First-principles data

near-interfacial V_O defect with one H atom added, a-Al2O3 on a-SiO2, 1.2 Å into the amorphous Al2O3 from interface 1 by r2SCAN (remark: one site in one model; one charge is only metastable; the glass itself may hold the carrier; the passivant doesn't stay bonded at the defect; its depth differs with its charge; the same calculation in HSE06 missed its lab check) -> thermodynamic transition level ε(+2/+1) relative to the valence band maximum of amorphous Al2O3 -0.20 eV
AlN(10-10), with one NH2 on each top Al and one H on each top N, band of the Mo-O stretch of O bonded to Mo (mixed with the bend of NH bonded to Al and Mo; the higher in wavenumber of 2 such; one mode per cell) at the reacting site after the step N-H* + MoO2Cl2 → N-MoO2Cl* + HCl, 0.9 nm² cell by rev-vdW-DF2 (remark: not checked against measurements; the product may have lower forms) -> IR intensity per cell with the field normal to the surface 1.3 km/mol
amorphous InGaZnO4 generated with a cooling rate of 270 K/ps, O atom (bonded to 3 In and 1 Ga at 1.89 to 2.38 Å), defect-free, quenched sample 6 by r2SCAN (remark: such values missed their lab check; a learned potential made the glass) -> ¹⁷O NMR quadrupolar coupling parameter C_Q -2.46 MHz, asymmetry ηQ of the quadrupole coupling tensor 0.69
corundum (aluminum oxide), Co in an interstitial position (Co(i)), in the lowest form on its migration path by HSE06 (remark: the supercell may bias an open shell's anisotropy; not checked against measurements) -> lowest diagonal component of the elastic dipole tensor in its principal axes, for charge state +1 and a Fermi level at the valence band edge (positive if it swells the crystal) 10.8 eV, second-largest principal value of the elastic dipole tensor Pij at q = +1 with the Fermi level at the valence band edge (positive sign for expansion) 10.8 eV, largest principal value of the elastic dipole tensor in charge state +1 with the Fermi level at the VBM (positive for lattice expansion) 26.4 eV
amorphous Ga-Zn oxide (Ga:Zn = 1:1), H atom (neighbours Zn at 1.79 Å (which has 4 O), Zn at 1.90 Å (3 O), Zn at 2.21 Å (4 O); nearest O at 2.42 and 2.47 Å) with the most spin in its sphere at interstitial H (charge 0; as H on metal; nearest metals Zn at 1.8 Å, Zn at 1.9 Å, Zn at 2.2 Å, Zn at 2.6 Å and Zn at 2.8 Å) by LAK on r2SCAN geometries (remark: a learned potential made the glass; the structure isn't a minimum in HSE06; this form is never the stable one in HSE06) -> s-projected atomic spin population (PAW sphere) 0.183 electrons
H atom adsorbed on bare InP(110), coverage 0.68 per nm² by r2SCAN+rVV10 -> q_ads (Bader, net) -0.49 e, adsorption-induced vacuum level shift -0.12 eV, absolute value of the Hirshfeld magnetic moment on the adsorbate 0.00 μB
gaseous AlMe(acac), name: (acetylacetonato)(methyl)aluminium by ωB97X-D3(BJ) -> net atomic charge of aluminum in the Hirshfeld scheme 0.28 e, q_Hirshfeld(CH₃) -0.21 e, Hirshfeld charge of the acetylacetonate ligand -0.07 e, integrated spin density on the Al atom (Hirshfeld partitioning) 0.80, methyl Hirshfeld spin population 0.10, Hirshfeld spin population on the acetylacetonato ligand 0.10
bare Cu(111) as against amorphous SiO2 with 4.1 × 10¹⁴ OH/cm², initial uptake of HfI4 after the inhibitor (dimethylamino)trimethylsilane (100 Pa; a full layer wherever it stays), precursor at 10 Pa by transition-state theory on rev-vdW-DF2//r2SCAN+rVV10 (no better than guessing on published processes) (remark: this method missed its lab check on sticking probabilities; first steps on ideal surfaces, not a film's selectivity; one patch of a glass that a learned potential made; the reference surface relaxed to a lower form; the slab has a lower form; this approach missed its lab check on selectivity; uptake on Cu(111) may be too high; uptake on SiO2 may be too high) -> orders of magnitude by which uptake on Cu(111) is faster than on SiO2 at 150 °C 25.8, orders of magnitude by which uptake on Cu(111) is faster than on SiO2 at 250 °C 21.8
gaseous CdBr2⁺, doublet, cation of: cadmium dibromide by ωB97X-D3(BJ) -> net atomic charge of cadmium in the Hirshfeld scheme 0.71 e, least positive Hirshfeld charge at a single Br center -0.11 e, maximum Br partial atomic charge (Hirshfeld) 0.39 e, integrated spin density on the Cd atom (Hirshfeld partitioning) 0.02, lowest Hirshfeld spin population on a single Br atom 0.01, maximum Hirshfeld spin population on a single Br atom 0.97
C2H4 on the mixed cobalt/silicon-terminated CoSi2 (110) surface by RPBE//rev-vdW-DF2 (remark: the same calculation in rev-vdW-DF2 missed its lab check) -> adsorption energy (negative values indicate binding) -0.85 eV, formation energy relative to CH4(g) and H2(g) 1.58 eV
dipolar dissociation (DD) channel e⁻ + BO(OH) → O⁻ + [B(OH)]⁺ + e⁻ (gas phase) by PBE0-D3(BJ)//ωB97X-D3(BJ) (remark: not checked against measurements) -> thermochemical threshold Eth(0 K) 15.83 eV
amorphous HfO2 with 6.7 OH/nm², reaction [C4H9S]* + Hf(NMe2)4 → NMe2* + [C4H9S]Hf(NMe2)3 (Hf(NMe2)4 = tetrakis(dimethylamido)hafnium) at a full inhibitor layer of butanethiol (bound by BuSH + OH* → C4H9S* + H2O; 3.3 per nm²), 1.19 nm² cell by rev-vdW-DF2//r2SCAN+rVV10 (remark: not checked against measurements; from a constrained structure, not a true saddle; one patch of a glass that a learned potential made) -> transition-state energy relative to the separated reactants 0.31 eV, reaction barrier from the adsorbed state 1.08 eV
Sn on B's site beside Cl on N's site in free-standing monolayer h-BN by HSE06 (remark: such sites, shapes and spins missed their lab check) -> Bader charge on Sn (q = -1) 0.90 e, d(Cl–B) to the nearest neighbour at q = -1 1.84 Å, Bader charge on Cl (q = -1) -0.76 e
orthorhombic PZO, Gd-on-Zr substitution (GdZr), with the pure elements as reservoirs by rev-vdW-DF2 with HSE06 band edges (remark: the guest's 4f shell is frozen; not checked against measurements) -> midgap formation energy 1.28 eV, most stable charge state with the Fermi level at midgap -1 e
layered hexagonal (held flat) AlN with Sc on 8.33% of the cation sites, clamped to the wurtzite phase's (0001) plane at +1% biaxial strain, one quasi-random Al44Sc4N48 cell by r2SCAN+rVV10 (remark: not checked against measurements) -> ΔE relative to the wurtzite film 304.0 meV per formula unit
gas-phase reaction VCl4 + HF → VFCl3 + HCl by transition-state theory on r2SCAN-D4//PBE0-D3(BJ) (remark: not checked against measurements; the barrier from the reactants' complex may be much higher) -> log10(k_obs/s⁻¹) under pseudo-first-order conditions, 100 Pa co-reactant, 200 °C -0.2, log10(k_obs/s⁻¹) under pseudo-first-order conditions, 100 Pa co-reactant, 300 °C 0.4, log10(k_obs/s⁻¹) under pseudo-first-order conditions, 100 Pa co-reactant, 400 °C 0.8
the gas-phase ion-pair formation e⁻ + CrOCl4 → CrOCl3⁺ + Cl⁻ + e⁻ by r2SCAN-D4//ωB97X-D3(BJ) (remark: not checked against measurements; the double hybrid and the other functionals disagree) -> thermochemical threshold Eth(0 K) 6.81 eV
Al3Nb (niobium trialuminide) (I4/mmm), vacancy on the Nb sublattice (VNb), D022 structure by PBEsol + dilute-defect thermodynamics (remark: not checked against measurements) -> effective defect formation energy in the stoichiometric compound at low temperature 1.75 eV
the gas-phase dissociative ionization e⁻ + FCN → CF + N⁺ + 2 e⁻, parent molecule: cyanogen fluoride by r2SCAN-D4//ωB97X-D3(BJ) -> thermochemical threshold Eth(0 K) 21.93 eV
gas-phase dissociative ionization e⁻ + GeMeCl2 → GeCl2 + CH3⁺ + 2 e⁻ by PBE0-D3(BJ)//ωB97X-D3(BJ) (remark: not checked against measurements) -> thermochemical threshold Eth(0 K) 11.30 eV
amorphous SiO2 with 4.1 OH/nm², reaction O-H* + AlMe2(OiPr) → O-AlMe(OiPr)* + CH4 (AlMe2(OiPr) = isopropoxodimethylaluminium) at a full inhibitor layer of (dimethylamino)trimethylsilane (bound by SiMe3(NMe2) + H* → SiC3H9* + C2H7N; 2.8 per nm²), less one molecule per cell,, 1.45 nm² cell, gas at 10 Pa by transition-state theory on optB88-vdW//r2SCAN+rVV10 (remark: not checked against measurements; an unconfirmed saddle; one patch of a glass that a learned potential made; the separated products may be too high; the slab has a lower form; with estimated vibrations) -> log₁₀ of the net reaction rate per surface site (s⁻¹) at 150 °C, side reactions ignored 3.5, log₁₀ of the net reaction rate per surface site (s⁻¹) at 250 °C, side reactions ignored 2.3, log₁₀ of the net reaction rate per surface site (s⁻¹) at 350 °C, side reactions ignored 1.5
gaseous MnI(CO)3, name: tricarbonyliodomanganese by ωB97M-V without VV10//ωB97X-D3(BJ) (remark: a ground state's spin is unsure) -> total dipole moment 1.55 D
polar Pca2₁ ZrO2 containing Lu on 12.5% of cation sites together with compensating O-site vacancies on 3.12% of O sites, stress-free, one quasi-random Zr28Lu4O62 cell, single domain, axis 1 the long one and 3 along the polarization as counted from fluorite by r2SCAN (remark: not checked against measurements; uncertain, as one strain is very soft) -> piezoelectric coefficient d31 1.0 pm/V, piezoelectric coefficient d32 -3.9 pm/V, piezoelectric coefficient d15 -0.9 pm/V, piezoelectric coefficient d24 18.1 pm/V
amorphous In-Zn-O with In:Zn = 1:1, In atom (bonded to 6 O at 2.08 to 2.41 Å), defect-free, quenched sample 4 by LAK on r2SCAN geometries (remark: such values missed their lab check, which had only other elements; a learned potential made the glass) -> ¹¹⁵In quadrupolar coupling constant C_Q 243 MHz